DFT results

## bare W(110), C atom (in C2H5O; bonded to 2 H, O and C) of reacted Si(OEt)4 (split into C6H15O3Si (on W) and C2H5O (on W)), coverage 0.88 per nm²
RPBE ΔSCF on r2SCAN+rVV10 geometries results
remark: not checked against measurements; other products may be lower
core-level C 1s binding-energy shift (relative to C bonded to 2 H, O and C in gaseous Si(OEt)4, after adding the adsorbate-free surface's work function): -0.88 eV

## uncovered (111) face of copper, C atom (bonded to 3 C, and to Cu of the surface) of intact adsorbed benzaldehyde, coverage = 1.14/nm2
r2SCAN ΔSCF on r2SCAN+rVV10 geometries results
remark: not checked against measurements
core-level C 1s binding-energy shift (relative to C bonded to 3 C in gaseous benzaldehyde, after adding the adsorbate-free surface's work function): -1.36 eV
initial-state part of the C 1s shift (relative to C bonded to 3 C in gaseous benzaldehyde, after adding the adsorbate-free surface's work function): 1.51 eV
final-state (screening) part of the C 1s shift (relative to C bonded to 3 C in gaseous benzaldehyde, after adding the adsorbate-free surface's work function): -2.87 eV